Simulation summary

compound & symmetry & method & result \\
\hline
Pd$_4$CaBa$_2$Ge$_3$ & P$\bar{4}$m2 & DFT-r2SCAN & nearest neighbours (Pd–Ge) 2.56 Å; nearest neighbours (Ca–Pd) 2.81 Å; nearest neighbours (Ba–Pd) 3.40 Å \\
MnSrBaSe$_3$ & Cmcm & r²SCAN+rVV10 & nearest neighbours (Mn–Se) 2.49 Å; nearest neighbours (Sr–Se) 3.06 Å; nearest neighbours (Ba–Se) 3.33 Å \\
AgMg$_3$Li & Cmcm & DFT-r2SCAN & nearest neighbours (Li–Mg) 2.86 Å; nearest neighbours (Mg–Ag) 2.86 Å \\
rubidium hexafluoroscandate (Rb$_3$ScF$_6$) & Fm$\bar{3}$m & DFT-r2SCAN & nearest neighbours (Sc–F) 2.01 Å; nearest neighbours (Rb–F) 2.62 Å \\
Pd$_5$MgSc$_4$ & P4/mmm & DFT-r2SCAN & nearest neighbours (Mg–Pd) 2.80 Å; nearest neighbours (Sc–Pd) 2.81 Å \\
Pd$_6$SbAs$_2$ & C2/m & DFT-r2SCAN & nearest neighbours (Pd–As) 2.50 Å; nearest neighbours (Pd–Sb) 2.67 Å \\
Mg4Al3 & C2/m & DFT-r2SCAN & nearest neighbours (Mg–Al) 2.97 Å; nearest neighbours (Mg–Mg) 2.98 Å \\
BiCoLa$_3$ & Cmmm & r²SCAN+rVV10 & nearest neighbours (La–Co) 2.48 Å; nearest neighbours (La–Bi) 3.52 Å \\
Rh$_5$CaSb$_2$ & Immm & DFT-r2SCAN & nearest neighbours (Rh–Sb) 2.53 Å; nearest neighbours (Ca–Sb) 3.26 Å \\
In$_6$Ba & Cmcm & DFT-r2SCAN & nearest neighbours (In–In) 2.86 Å; nearest neighbours (Ba–In) 3.70 Å \\
Ni$_4$HfSc$_3$ & I4/mmm & DFT-r2SCAN & nearest neighbours (Hf–Ni) 2.70 Å; nearest neighbours (Sc–Ni) 2.70 Å \\
C$_{10}$H$_4$F$_4$O$_2$ & P$\bar{1}$ & r²SCAN+rVV10 & nearest neighbours (H–O) 0.99 Å; nearest neighbours (C–H) 1.06 Å; nearest neighbours (C–C) 1.20 Å; nearest neighbours (C–F) 1.33 Å; nearest neighbours (C–O) 1.43 Å \\
In$_4$Au$_2$Y & P2$_1$/m & DFT-r2SCAN & nearest neighbours (Au–In) 2.80 Å; nearest neighbours (Y–In) 3.26 Å \\
Ga$_3$FeMg$_2$ & Cmcm & DFT-r2SCAN & nearest neighbours (Fe–Ga) 2.50 Å; nearest neighbours (Mg–Ga) 2.85 Å \\
CoF$_2$·2H$_2$O & P$\bar{1}$ & r²SCAN+U+rVV10 & nearest neighbours (O–H) 0.98 Å; nearest neighbours (H–F) 1.68 Å; nearest neighbours (Co–O) 2.03 Å \\
Y6Pt2S & P21/c & DFT-r2SCAN & nearest neighbours (Y–S) 2.69 Å; nearest neighbours (Y–Pt) 2.82 Å \\